First-principles data

CuCl2 (001) surface, reaction Cu(dmpe)* + 2 Cl* → Cu vacancy + CuCl2(dmpe)(g) (dmpe = 1,2-bis(dimethylphosphino)ethane) at a top Cu atom (originally bonded to 4 Cl), surface area of 1.67 nm² per cell by rev-vdW-DF2//r2SCAN+rVV10 (remark: not checked against measurements; a lower magnetic state may exist; a state may be metastable; its electronic state is in doubt) => etch product desorption energy 2.84 eV
CaF2 (111) surface, reaction CaH2* → Ca vacancy + CaH2(g) at a top Ca atom (originally bonded to 7 F), surface area of 1.52 nm² per cell by RPBE//r2SCAN+rVV10 (remark: not checked against measurements) => etch product desorption energy 4.60 eV
α-phase AlF3(11-20), reaction Al(CO)2* + 3 F* → Al vacancy + AlF3(CO)2(g) at a top Al atom (originally bonded to 5 F), surface area of 1.39 nm² per cell by ωB97M-V//r2SCAN+rVV10 (remark: not checked against measurements; a state may be metastable) => etch product desorption energy 3.65 eV
surface-fluorinated monoclinic HfO2(-111) (F coverage: 18.3 atoms/nm²), reaction Hf(CH3COO)3* + F* → Hf vacancy + HfF(CH3COO)3(g) at a top Hf atom (originally bonded to 6 F; already out on the surface, 6.3 Å from its lattice site), reconstructed surface, 1.31 nm² cell by RPBE//r2SCAN+rVV10 (remark: not checked against measurements; includes a rearrangement of the surface; the last uptake includes an O atom's return to its site; the surface has many rebuilt forms, and lower ones may exist; the surface is metastable, as it has a lower form) => etch product desorption energy -0.10 eV